DFT results

coincidence interface of Rh(111) with Al-terminated α-Al2O3(0001), 3:1 coincidence cell, rotation angle 30°, Al2O3 strained by -2.2% and -2.2% | r2SCAN+rVV10 (remark: not checked against measurements; an idealized interface) | Wcl inside Rh (interfacial Rh layer stays attached) 5.29 J/m2
coincidence interface of Rh(111) with N-terminated WC-type TaN(0001), 16:13 coincidence cell, rotation angle 13.9°, TaN strained by 1.5% and 1.5% | RPBE (remark: not checked against measurements; an idealized interface) | Wcl inside Rh (interfacial Rh layer stays attached) 3.53 J/m2
coincidence interface of Rh(111) with O-terminated α-quartz SiO2(0001), 13:4 coincidence cell, rotation angle 13.9°, SiO2 strained by -1.5% and -1.5% | RPBE (remark: not checked against measurements; an idealized interface; the bare oxygen-rich face may have a lower form; its electronic or magnetic state is unsure; the clean interface may be only metastable) | Wcl inside Rh (interfacial Rh layer stays attached) 3.96 J/m2
coincidence interface of Rh(111) with two sheets of graphene, lattice-matched at 13:16 surface cells with a 13.9° twist, mismatch strain of -1.6% and -1.6% taken up by graphene | r2SCAN+rVV10 (remark: not checked against measurements; an idealized interface) | Wcl inside Rh (interfacial Rh layer stays attached) 5.23 J/m2
coincidence interface of Rh(111) with Si-terminated 3C-SiC(111), 4:3 coincidence cell, rotation angle 30°, SiC strained by 0.7% and 0.7% | r2SCAN (remark: not checked against measurements; an idealized interface) | Wcl inside Rh (interfacial Rh layer stays attached) 3.78 J/m2